Calculated properties

Calculations on Ti2Rh (I4/mmm) (-3.6% biaxial strain in the (001) plane) with LAK (remark: doubtful: the average over energy may be far from the value at the Fermi level itself, and can even change the other way) yield a density of states within about 0.2 eV of the Fermi level of 0.454 states/eV per atom.